Relaxed structures from a DFT study of these cases:
- MoCl5 adsorbed on a full inhibitor layer of phenylphosphonic acid (bound by PhPO3H2 → PC6H6O3* + ½ H2; 4.5 per nm²) on bare TiN(100)
- the reaction MoCl5 → MoCl4* + Cl* at a full inhibitor layer of phenylphosphonic acid (bound by PhPO3H2 → PC6H6O3* + ½ H2; 4.5 per nm²) on bare TiN(100)
- the reaction [C6H5O3P]H* + MoCl5 → [C6H5O3P]MoCl4* + HCl at a full inhibitor layer of phenylphosphonic acid (bound by PhPO3H2 → PC6H6O3* + ½ H2; 4.5 per nm²) on bare TiN(100)
- MoCl5 adsorbed on a full inhibitor layer of phenylphosphonic acid (bound by PhPO3H2 → PC6H6O3* + ½ H2; 4.5 per nm²), less one molecule per cell, on bare TiN(100)
- the reaction MoCl5 → MoCl4* + Cl* at a full inhibitor layer of phenylphosphonic acid (bound by PhPO3H2 → PC6H6O3* + ½ H2; 4.5 per nm²), less one molecule per cell, on bare TiN(100)
- the reaction [C6H5O3P]H* + MoCl5 → [C6H5O3P]MoCl4* + HCl at a full inhibitor layer of phenylphosphonic acid (bound by PhPO3H2 → PC6H6O3* + ½ H2; 4.5 per nm²), less one molecule per cell, on bare TiN(100)

They can include metastable forms and reference structures, such as a clean host or a free molecule. Learned potentials proposed many of the starting structures, and made any amorphous part.

A slab (C42H42N80O21P7Ti80), relaxed in r2SCAN+rVV10 with the first 80 atoms held:
272
Lattice="13.3585 0 0 0 13.3585 0 0 0 27.5" pbc="T T F"
N 0 0 6
N 6.679 0 6
Ti 4.676 0.668 6
Ti 11.355 0.668 6
N 2.672 1.336 6
N 9.351 1.336 6
Ti 0.668 2.004 6
Ti 7.347 2.004 6
N 5.343 2.672 6
N 12.023 2.672 6
Ti 3.34 3.34 6
Ti 10.019 3.34 6
N 1.336 4.008 6
N 8.015 4.008 6
Ti 6.011 4.676 6
Ti 12.691 4.676 6
N 4.008 5.343 6
N 10.687 5.343 6
Ti 2.004 6.011 6
Ti 8.683 6.011 6
N 0 6.679 6
N 6.679 6.679 6
Ti 4.676 7.347 6
Ti 11.355 7.347 6
N 2.672 8.015 6
N 9.351 8.015 6
Ti 0.668 8.683 6
Ti 7.347 8.683 6
N 5.343 9.351 6
N 12.023 9.351 6
Ti 3.34 10.019 6
Ti 10.019 10.019 6
N 1.336 10.687 6
N 8.015 10.687 6
Ti 6.011 11.355 6
Ti 12.691 11.355 6
N 4.008 12.023 6
N 10.687 12.023 6
Ti 2.004 12.691 6
Ti 8.683 12.691 6
Ti 0 0 8.112
Ti 6.679 0 8.112
N 4.676 0.668 8.112
N 11.355 0.668 8.112
Ti 2.672 1.336 8.112
Ti 9.351 1.336 8.112
N 0.668 2.004 8.112
N 7.347 2.004 8.112
Ti 5.343 2.672 8.112
Ti 12.023 2.672 8.112
N 3.34 3.34 8.112
N 10.019 3.34 8.112
Ti 1.336 4.008 8.112
Ti 8.015 4.008 8.112
N 6.011 4.676 8.112
N 12.691 4.676 8.112
Ti 4.008 5.343 8.112
Ti 10.687 5.343 8.112
N 2.004 6.011 8.112
N 8.683 6.011 8.112
Ti 0 6.679 8.112
Ti 6.679 6.679 8.112
N 4.676 7.347 8.112
N 11.355 7.347 8.112
Ti 2.672 8.015 8.112
Ti 9.351 8.015 8.112
N 0.668 8.683 8.112
N 7.347 8.683 8.112
Ti 5.343 9.351 8.112
Ti 12.023 9.351 8.112
N 3.34 10.019 8.112
N 10.019 10.019 8.112
Ti 1.336 10.687 8.112
Ti 8.015 10.687 8.112
N 6.011 11.355 8.112
N 12.691 11.355 8.112
Ti 4.008 12.023 8.112
Ti 10.687 12.023 8.112
N 2.004 12.691 8.112
N 8.683 12.691 8.112
N 6.679 0.002 10.242
Ti 4.683 0.677 10.229
Ti 11.384 0.677 10.214
N 9.355 1.337 10.24
Ti 0.673 2.013 10.226
Ti 7.334 2.007 10.223
N 12.022 2.675 10.246
Ti 3.339 3.329 10.228
Ti 10.016 3.366 10.223
Ti 6.023 4.665 10.229
Ti 12.691 4.67 10.229
N 4.005 5.341 10.242
Ti 1.976 6.001 10.227
Ti 8.68 6.023 10.244
N 6.681 6.681 10.248
Ti 4.692 7.342 10.218
Ti 11.349 7.332 10.249
N 2.67 8.012 10.238
Ti 0.654 8.688 10.223
Ti 7.365 8.682 10.225
N 5.34 9.356 10.236
Ti 3.313 10.032 10.227
Ti 10.018 9.998 10.225
N 8.022 10.682 10.245
Ti 12.719 11.34 10.229
Ti 6.034 11.361 10.209
N 4.008 12.027 10.244
N 10.693 12.02 10.239
Ti 1.986 12.705 10.226
Ti 8.664 12.68 10.208
N 0.002 0.001 10.254
N 2.674 1.336 10.257
N 5.341 2.672 10.26
N 1.337 4.007 10.267
N 8.015 4.011 10.255
N 10.684 5.346 10.277
N 13.351 6.678 10.264
N 9.355 8.011 10.276
N 12.018 9.344 10.255
N 1.339 10.69 10.265
Ti 9.351 1.345 12.226
Ti 4.013 5.341 12.232
Ti 2.675 8.018 12.221
Ti 5.331 9.358 12.219
Ti 4.016 12.034 12.237
Ti 10.682 12.024 12.218
N 4.672 0.655 12.308
N 11.343 0.653 12.324
N 0.66 1.999 12.308
N 7.367 2.011 12.305
N 9.993 3.323 12.277
N 3.362 3.351 12.306
Ti 7.973 4.03 12.344
N 5.986 4.673 12.306
N 12.702 4.676 12.3
N 8.685 6.019 12.329
Ti 6.659 6.706 12.338
N 11.33 7.331 12.333
N 0.694 8.688 12.296
N 7.324 8.682 12.313
Ti 12.033 9.344 12.346
N 10.037 10.033 12.305
N 5.999 11.348 12.318
N 12.674 11.35 12.317
N 2.027 12.7 12.304
N 8.708 12.695 12.323
Ti 2.656 1.359 12.358
Ti 5.351 2.62 12.36
Ti 12.045 2.644 12.354
Ti 1.344 4.029 12.411
Ti 10.671 5.323 12.425
N 2.016 6.021 12.361
Ti 0.001 6.658 12.387
N 4.659 7.357 12.356
Ti 9.343 8.03 12.399
N 3.349 10.02 12.381
Ti 1.355 10.694 12.408
Ti 8.01 10.699 12.364
Ti 6.717 13.329 12.356
Ti 13.353 13.352 12.366
O 11.932 2.699 14.332
O 8.048 10.593 14.339
O 6.765 0.077 14.357
O 2.592 1.582 14.443
O 1.474 3.867 14.426
O 10.708 4.935 14.444
O 6.667 6.593 14.424
O 13.243 6.817 14.398
O 12.172 9.129 14.409
O 1.221 10.928 14.435
O 0.105 13.237 14.425
O 5.457 2.27 14.536
O 7.726 4.265 14.465
O 9.244 8.338 14.55
H 3.621 0.599 15.009
H 8.808 3.3 15.05
P 5.749 0.887 15.13
P 10.95 3.572 15.086
H 5.317 3.688 15.141
H 12.154 10.437 15.137
O 4.428 0.031 15.228
O 9.614 2.735 15.222
P 6.801 5.262 15.156
P 12.573 7.892 15.227
P 8.387 9.42 15.233
P 0.349 11.925 15.181
H 0.203 1.269 15.329
P 1.832 2.648 15.255
O 5.354 4.68 15.328
H 6.871 7.904 15.285
H 2.047 7.56 15.414
H 10.463 7.679 15.452
O 12.292 11.355 15.537
O 7.082 8.744 15.789
H 9.189 12.112 15.778
O 0.604 1.956 15.924
O 11.279 7.419 15.972
H 12.982 5.264 16.233
H 9.479 5.638 16.192
C 1.721 8.01 16.346
H 2.966 11.323 16.281
H 2.306 5.255 16.436
C 0.365 8.288 16.535
H 7.023 3.036 16.686
C 2.723 3.169 16.713
C 9.152 10.158 16.673
C 9.426 11.528 16.66
C 6.372 0.999 16.805
C 11.536 3.771 16.763
C 7.416 5.587 16.804
C 1.099 12.258 16.771
C 12.551 4.685 17.041
C 8.788 5.707 17.023
C 2.395 11.831 17.048
C 2.725 4.507 17.1
H 3.689 8.068 17.199
H 5.886 12.3 17.206
H 3.229 1.152 17.285
C 6.966 2.152 17.302
C 2.637 8.28 17.354
H 12.704 13.238 17.55
C 3.252 2.199 17.566
H 10.203 2.294 17.568
C 6.321 13.211 17.603
H 5.465 5.61 17.699
C 13.293 8.851 17.737
C 11.006 2.987 17.788
H 9.178 8.356 17.847
C 9.412 9.412 17.824
C 9.974 12.137 17.781
C 0.354 12.904 17.763
H 10.174 13.202 17.764
C 6.527 5.721 17.871
H 12.243 9.077 17.879
C 13.01 4.834 18.343
C 3.227 4.865 18.344
C 9.27 5.923 18.309
C 2.939 12.042 18.311
H 10.34 5.998 18.466
H 3.944 11.701 18.527
C 7.488 2.18 18.59
H 0.426 5.56 18.559
C 2.197 8.821 18.559
H 3.196 5.904 18.654
C 0.851 9.111 18.747
C 3.789 2.565 18.791
C 9.962 10.026 18.941
C 10.249 11.389 18.918
C 6.843 13.235 18.888
H 7.942 3.092 18.962
C 0.904 13.121 19.016
C 11.488 3.118 19.083
C 3.763 3.897 19.187
C 7.011 5.96 19.15
H 2.91 9.032 19.347
C 2.196 12.683 19.293
C 7.421 1.042 19.384
H 4.221 1.807 19.435
C 12.485 4.047 19.363
C 8.382 6.049 19.372
H 6.818 12.338 19.496
H 0.515 9.555 19.677
H 0.328 0.282 19.774
H 10.165 9.439 19.83
H 10.684 11.866 19.789
H 11.073 2.505 19.876
H 6.317 6.059 19.977
H 4.164 4.182 20.153
H 2.626 12.851 20.274
H 7.829 1.057 20.389
H 12.855 4.158 20.376
H 8.76 6.218 20.374

A slab (C42Cl5H42MoN80O21P7Ti80, net moment 2 μB), relaxed in r2SCAN+rVV10 with the first 80 atoms held:
278
Lattice="13.3585 0 0 0 13.3585 0 0 0 30" pbc="T T F"
N 0 0 6
N 6.679 0 6
Ti 4.676 0.668 6
Ti 11.355 0.668 6
N 2.672 1.336 6
N 9.351 1.336 6
Ti 0.668 2.004 6
Ti 7.347 2.004 6
N 5.343 2.672 6
N 12.023 2.672 6
Ti 3.34 3.34 6
Ti 10.019 3.34 6
N 1.336 4.008 6
N 8.015 4.008 6
Ti 6.011 4.676 6
Ti 12.691 4.676 6
N 4.008 5.343 6
N 10.687 5.343 6
Ti 2.004 6.011 6
Ti 8.683 6.011 6
N 0 6.679 6
N 6.679 6.679 6
Ti 4.676 7.347 6
Ti 11.355 7.347 6
N 2.672 8.015 6
N 9.351 8.015 6
Ti 0.668 8.683 6
Ti 7.347 8.683 6
N 5.343 9.351 6
N 12.023 9.351 6
Ti 3.34 10.019 6
Ti 10.019 10.019 6
N 1.336 10.687 6
N 8.015 10.687 6
Ti 6.011 11.355 6
Ti 12.691 11.355 6
N 4.008 12.023 6
N 10.687 12.023 6
Ti 2.004 12.691 6
Ti 8.683 12.691 6
Ti 0 0 8.112
Ti 6.679 0 8.112
N 4.676 0.668 8.112
N 11.355 0.668 8.112
Ti 2.672 1.336 8.112
Ti 9.351 1.336 8.112
N 0.668 2.004 8.112
N 7.347 2.004 8.112
Ti 5.343 2.672 8.112
Ti 12.023 2.672 8.112
N 3.34 3.34 8.112
N 10.019 3.34 8.112
Ti 1.336 4.008 8.112
Ti 8.015 4.008 8.112
N 6.011 4.676 8.112
N 12.691 4.676 8.112
Ti 4.008 5.343 8.112
Ti 10.687 5.343 8.112
N 2.004 6.011 8.112
N 8.683 6.011 8.112
Ti 0 6.679 8.112
Ti 6.679 6.679 8.112
N 4.676 7.347 8.112
N 11.355 7.347 8.112
Ti 2.672 8.015 8.112
Ti 9.351 8.015 8.112
N 0.668 8.683 8.112
N 7.347 8.683 8.112
Ti 5.343 9.351 8.112
Ti 12.023 9.351 8.112
N 3.34 10.019 8.112
N 10.019 10.019 8.112
Ti 1.336 10.687 8.112
Ti 8.015 10.687 8.112
N 6.011 11.355 8.112
N 12.691 11.355 8.112
Ti 4.008 12.023 8.112
Ti 10.687 12.023 8.112
N 2.004 12.691 8.112
N 8.683 12.691 8.112
N 0 0.003 10.231
N 6.684 -0.001 10.239
Ti 4.68 0.671 10.211
Ti 11.362 0.678 10.209
N 2.671 1.337 10.246
N 9.353 1.339 10.249
Ti 0.673 2.019 10.2
Ti 7.343 1.999 10.228
N 12.023 2.679 10.229
Ti 3.336 3.333 10.226
Ti 10.016 3.366 10.205
N 8.011 4.01 10.247
Ti 6.021 4.668 10.211
Ti 12.687 4.685 10.232
N 4.003 5.343 10.243
Ti 1.979 6.013 10.241
Ti 8.692 6.024 10.249
N 6.682 6.682 10.246
Ti 4.678 7.348 10.237
Ti 0.665 8.679 10.249
Ti 7.367 8.681 10.229
Ti 10.025 9.991 10.231
N 8.024 10.682 10.241
Ti 12.717 11.336 10.218
Ti 6.024 11.359 10.217
N 10.693 12.018 10.246
Ti 1.998 12.699 10.228
Ti 8.674 12.682 10.21
N 5.342 2.668 10.257
N 1.335 4.014 10.265
N 10.683 5.346 10.29
N 13.35 6.679 10.285
Ti 11.349 7.333 10.255
N 2.67 8.015 10.252
N 9.357 8.01 10.288
N 12.025 9.34 10.261
N 5.341 9.356 10.252
Ti 3.312 10.027 10.255
N 1.34 10.69 10.282
N 4.009 12.023 10.257
N 4.675 0.664 12.244
N 10.002 3.336 12.206
Ti 4.033 5.323 12.242
Ti 10.695 12.018 12.243
Ti 13.339 0.028 12.319
N 11.338 0.658 12.283
Ti 2.631 1.368 12.346
Ti 9.358 1.362 12.284
N 0.655 2.011 12.273
N 7.356 2.003 12.318
Ti 12.06 2.656 12.319
N 3.362 3.346 12.306
Ti 7.945 4.021 12.325
N 5.993 4.663 12.257
N 12.688 4.673 12.329
N 2.005 6.002 12.342
Ti 6.676 6.693 12.327
N 11.322 7.321 12.34
Ti 2.672 8.036 12.289
N 0.692 8.686 12.306
N 7.336 8.681 12.312
Ti 5.341 9.356 12.251
N 10.056 10.023 12.306
N 6.008 11.345 12.313
N 12.681 11.357 12.262
Ti 4.02 12.047 12.286
N 2.016 12.714 12.312
N 8.713 12.704 12.319
Ti 5.337 2.591 12.356
Ti 1.348 4.027 12.428
N 8.683 6.006 12.351
N 4.669 7.346 12.351
Ti 12.051 9.326 12.376
N 3.341 10.038 12.401
Ti 8.017 10.704 12.358
Ti 6.74 13.329 12.351
Ti 10.637 5.292 12.478
Ti 13.324 6.63 12.454
Ti 9.353 8.033 12.458
Ti 1.336 10.747 12.451
O 13.264 0.033 14.337
O 11.88 2.587 14.281
O 8.153 10.689 14.3
O 6.671 13.335 14.349
O 2.508 1.539 14.41
O 1.475 3.845 14.401
O 6.661 6.446 14.398
H 2.294 6.996 14.353
O 12.304 9.129 14.383
O 5.284 2.085 14.544
O 7.594 4.077 14.476
O 10.483 4.677 14.504
O 13.165 6.788 14.456
O 0.983 11.111 14.457
O 9.443 2.257 14.614
O 9.192 8.377 14.58
H 8.592 2.754 14.714
H 3.41 0.305 14.778
O 4.224 13.071 14.777
O 5.121 4.626 14.948
H 11.841 10.494 14.915
P 5.503 0.652 15.032
P 10.697 3.242 14.966
H 5.026 3.637 15.028
H 4.627 7.517 14.961
C 2.516 7.83 15.021
H 6.77 7.832 14.974
O 11.814 11.502 14.98
P 6.634 5.084 15.087
P 8.224 9.429 15.147
P 13.301 12.048 15.062
P 13.107 8.105 15.23
O 6.784 8.8 15.234
H 0.081 1.387 15.33
P 1.816 2.631 15.259
C 3.823 8.066 15.431
C 1.453 8.513 15.617
O 0.577 1.982 15.944
H 10.065 7.378 16.119
H 9.283 11.924 16.116
H 2.768 5.235 16.167
C 4.08 8.962 16.465
O 12.407 8.181 16.592
H 2.389 12.338 16.605
C 10.902 3.024 16.719
C 2.73 3.153 16.689
C 1.72 9.376 16.671
C 5.737 0.577 16.797
H 12.559 4.398 16.775
C 6.941 5.297 16.828
H 5.099 9.146 16.78
C 8.461 10.057 16.8
C 0.245 12.307 16.796
H 6.673 2.501 16.938
C 2.998 4.497 16.923
H 9.33 1.562 16.968
H 8.503 3.835 16.953
H 5.434 6.822 17.034
C 8.92 11.364 16.97
H 4.843 11.982 16.965
C 3.021 9.591 17.099
Cl 10.097 6.706 17.238
H 0.909 9.868 17.185
C 11.958 3.691 17.333
H 11.515 12.271 17.305
C 1.548 12.416 17.287
C 10.138 2.104 17.447
H 2.696 1.18 17.536
C 6.368 1.613 17.476
C 7.896 4.541 17.498
C 6.192 6.236 17.538
C 5.319 12.799 17.496
C 2.952 2.215 17.702
C 12.524 12.386 17.676
H 7.574 8.352 17.759
Cl 0.646 6.124 17.908
C 7.94 9.361 17.891
H 3.197 10.244 17.945
C 3.483 4.895 18.162
C 8.861 11.952 18.223
H 9.21 12.968 18.346
H 3.614 5.95 18.362
Mo 12.395 7.759 18.554
C 1.761 12.576 18.647
C 12.259 3.441 18.664
C 6.569 1.531 18.847
C 10.414 1.9 18.792
C 3.44 2.616 18.932
C 8.114 4.72 18.856
C 6.409 6.417 18.896
C 5.513 12.724 18.867
H 2.774 12.648 19.027
C 12.746 12.561 19.035
H 13.09 3.961 19.121
Cl 11.069 9.599 19.057
C 7.883 9.956 19.14
C 3.71 3.962 19.162
C 8.344 11.255 19.306
H 9.8 1.224 19.375
H 7.04 2.355 19.368
C 11.481 2.556 19.396
H 8.894 4.152 19.35
H 5.821 7.151 19.437
H 5.195 11.84 19.408
C 6.132 0.412 19.543
C 0.682 12.65 19.522
C 7.373 5.665 19.556
H 3.593 1.883 19.715
H 11.902 12.587 19.712
Cl 0.716 8.756 19.755
H 7.496 9.399 19.986
H 4.069 4.287 20.132
Cl 11.541 6.333 20.14
H 8.305 11.723 20.282
H 11.703 2.378 20.441
H 6.276 0.352 20.616
H 7.558 5.823 20.612
H 0.856 12.758 20.586

A slab (C42Cl4H41MoN80O21P7Ti80, net moment 2.1 μB), relaxed in r2SCAN+rVV10 with the first 80 atoms held:
276
Lattice="13.3585 0 0 0 13.3585 0 0 0 30" pbc="T T F"
N 0 0 6
N 6.679 0 6
Ti 4.676 0.668 6
Ti 11.355 0.668 6
N 2.672 1.336 6
N 9.351 1.336 6
Ti 0.668 2.004 6
Ti 7.347 2.004 6
N 5.343 2.672 6
N 12.023 2.672 6
Ti 3.34 3.34 6
Ti 10.019 3.34 6
N 1.336 4.008 6
N 8.015 4.008 6
Ti 6.011 4.676 6
Ti 12.691 4.676 6
N 4.008 5.343 6
N 10.687 5.343 6
Ti 2.004 6.011 6
Ti 8.683 6.011 6
N 0 6.679 6
N 6.679 6.679 6
Ti 4.676 7.347 6
Ti 11.355 7.347 6
N 2.672 8.015 6
N 9.351 8.015 6
Ti 0.668 8.683 6
Ti 7.347 8.683 6
N 5.343 9.351 6
N 12.023 9.351 6
Ti 3.34 10.019 6
Ti 10.019 10.019 6
N 1.336 10.687 6
N 8.015 10.687 6
Ti 6.011 11.355 6
Ti 12.691 11.355 6
N 4.008 12.023 6
N 10.687 12.023 6
Ti 2.004 12.691 6
Ti 8.683 12.691 6
Ti 0 0 8.112
Ti 6.679 0 8.112
N 4.676 0.668 8.112
N 11.355 0.668 8.112
Ti 2.672 1.336 8.112
Ti 9.351 1.336 8.112
N 0.668 2.004 8.112
N 7.347 2.004 8.112
Ti 5.343 2.672 8.112
Ti 12.023 2.672 8.112
N 3.34 3.34 8.112
N 10.019 3.34 8.112
Ti 1.336 4.008 8.112
Ti 8.015 4.008 8.112
N 6.011 4.676 8.112
N 12.691 4.676 8.112
Ti 4.008 5.343 8.112
Ti 10.687 5.343 8.112
N 2.004 6.011 8.112
N 8.683 6.011 8.112
Ti 0 6.679 8.112
Ti 6.679 6.679 8.112
N 4.676 7.347 8.112
N 11.355 7.347 8.112
Ti 2.672 8.015 8.112
Ti 9.351 8.015 8.112
N 0.668 8.683 8.112
N 7.347 8.683 8.112
Ti 5.343 9.351 8.112
Ti 12.023 9.351 8.112
N 3.34 10.019 8.112
N 10.019 10.019 8.112
Ti 1.336 10.687 8.112
Ti 8.015 10.687 8.112
N 6.011 11.355 8.112
N 12.691 11.355 8.112
Ti 4.008 12.023 8.112
Ti 10.687 12.023 8.112
N 2.004 12.691 8.112
N 8.683 12.691 8.112
N 0 -0.001 10.237
N 6.683 0.001 10.246
Ti 4.683 0.676 10.22
Ti 11.369 0.674 10.209
N 9.355 1.339 10.25
Ti 0.677 2.014 10.204
Ti 7.341 2 10.226
N 12.024 2.676 10.228
Ti 3.337 3.328 10.221
Ti 10.013 3.366 10.208
N 8.013 4.013 10.246
Ti 6.022 4.663 10.214
Ti 12.688 4.681 10.224
N 4.004 5.343 10.237
Ti 1.978 6.012 10.23
Ti 8.693 6.029 10.24
N 6.68 6.682 10.237
Ti 4.679 7.352 10.229
Ti 7.369 8.686 10.222
N 5.341 9.358 10.25
Ti 3.308 10.023 10.247
Ti 10.028 9.988 10.236
N 8.026 10.686 10.244
Ti 12.717 11.328 10.23
Ti 6.029 11.361 10.215
N 10.694 12.016 10.248
Ti 1.992 12.699 10.225
Ti 8.671 12.685 10.213
N 2.674 1.334 10.251
N 5.343 2.669 10.256
N 1.336 4.011 10.261
N 10.685 5.348 10.285
N 13.348 6.679 10.274
Ti 11.348 7.34 10.253
N 2.666 8.015 10.25
N 9.356 8.012 10.287
Ti 0.656 8.682 10.252
N 12.023 9.34 10.281
N 1.338 10.687 10.28
N 4.008 12.024 10.25
N 10.005 3.338 12.215
Ti 4.026 5.329 12.225
Ti 5.34 9.358 12.247
Ti 10.694 12.021 12.237
Ti 13.345 0.019 12.335
N 4.671 0.657 12.28
N 11.342 0.655 12.291
Ti 9.359 1.364 12.274
N 0.662 2.008 12.278
N 7.363 2.013 12.308
Ti 12.063 2.652 12.314
N 3.363 3.348 12.296
Ti 7.954 4.03 12.327
N 5.986 4.666 12.276
N 12.692 4.666 12.308
N 2.006 6.002 12.324
N 8.687 6.014 12.331
Ti 6.664 6.698 12.313
N 4.665 7.35 12.349
N 11.317 7.325 12.336
Ti 2.673 8.029 12.279
N 0.686 8.682 12.324
N 7.329 8.688 12.291
N 10.053 10.023 12.312
N 12.678 11.349 12.296
N 6.006 11.351 12.32
Ti 4.018 12.035 12.255
N 2.022 12.708 12.302
N 8.712 12.707 12.32
Ti 2.645 1.361 12.36
Ti 5.342 2.609 12.362
Ti 1.35 4.025 12.417
Ti 13.333 6.626 12.424
Ti 12.047 9.32 12.434
N 3.344 10.03 12.396
Ti 1.341 10.726 12.449
Ti 8.015 10.716 12.365
Ti 6.727 13.335 12.368
Ti 10.649 5.299 12.466
Ti 9.344 8.03 12.492
O 13.351 0.003 14.337
O 11.914 2.595 14.281
H 2.237 6.909 14.342
O 8.151 10.7 14.309
O 6.719 0.064 14.364
O 2.533 1.576 14.418
O 1.513 3.894 14.397
O 7.683 4.176 14.449
O 6.671 6.511 14.352
O 13.16 6.687 14.396
O 5.369 2.213 14.505
O 10.567 4.728 14.489
O 9.102 8.34 14.497
O 12.275 9.038 14.5
O 1.102 11.063 14.453
O 9.493 2.339 14.683
H 8.658 2.867 14.772
H 3.516 0.505 14.942
P 10.769 3.298 14.977
H 6.684 7.899 14.965
P 5.631 0.821 15.1
H 5.208 3.666 15.097
P 6.751 5.186 15.105
H 4.557 7.281 15.082
C 2.455 7.672 15.089
P 8.204 9.415 15.123
P 0.132 12.044 15.106
O 4.33 13.278 15.058
O 5.268 4.666 15.167
O 6.725 8.864 15.226
H 11.972 10.509 15.179
O 12.011 11.504 15.178
H 0.087 1.442 15.303
P 1.831 2.674 15.254
P 13.045 7.937 15.266
C 3.753 7.817 15.569
C 1.391 8.341 15.698
O 0.569 2.045 15.915
H 8.825 11.983 16.204
H 9.329 5.082 16.441
H 2.641 5.259 16.41
H 2.675 11.731 16.481
O 12.413 7.693 16.642
H 7.002 2.875 16.655
C 2.746 3.132 16.702
C 10.991 3.167 16.74
C 3.999 8.589 16.699
C 6.069 0.945 16.823
C 7.253 5.511 16.776
C 1.655 9.114 16.819
C 8.567 9.929 16.784
C 0.659 12.413 16.764
H 9.595 1.535 16.928
H 12.46 4.753 16.873
C 8.754 11.29 17.033
C 2.937 4.457 17.074
H 5.009 8.686 17.08
C 8.576 5.327 17.174
C 1.961 12.143 17.184
H 2.87 1.076 17.322
C 6.736 2.063 17.318
C 2.94 9.213 17.338
H 0.859 9.704 17.282
H 5.25 12.371 17.296
H 12.088 13.179 17.339
C 10.303 2.172 17.443
C 11.915 3.979 17.405
H 5.277 6.082 17.382
C 3.064 2.104 17.594
C 6.298 5.931 17.701
H 8.305 7.977 17.653
C 13.103 12.974 17.658
C 5.752 13.249 17.684
C 8.447 9.033 17.847
Cl 11.695 10.216 18.116
H 3.098 9.778 18.247
C 3.458 4.744 18.33
C 8.813 11.744 18.341
C 8.921 5.485 18.508
C 2.322 12.375 18.505
H 8.953 12.801 18.531
H 3.557 5.775 18.638
Mo 12.823 8.206 18.568
C 7.054 2.15 18.667
Cl 0.899 6.333 18.688
C 10.521 2.007 18.803
C 3.575 2.398 18.845
C 12.139 3.791 18.762
H 9.942 5.311 18.817
H 3.326 12.143 18.839
H 7.561 3.031 19.039
C 6.655 6.125 19.028
C 0.123 13.237 18.964
C 6.081 13.333 19.029
C 3.778 3.723 19.212
C 8.5 9.499 19.151
H 9.975 1.245 19.347
H 12.855 4.423 19.268
C 7.961 5.879 19.436
C 8.676 10.855 19.399
C 1.405 12.918 19.394
C 6.721 1.107 19.523
H 3.804 1.595 19.533
C 11.438 2.815 19.461
H 12.764 0.301 19.654
H 5.908 6.452 19.743
H 5.845 12.51 19.692
Cl 11.256 7.337 19.932
H 8.419 8.799 19.974
Cl 0.831 9.309 20.046
H 4.168 3.961 20.195
H 8.725 11.215 20.42
H 1.687 13.088 20.426
H 11.613 2.686 20.523
H 8.242 6.007 20.475
H 6.965 1.174 20.577
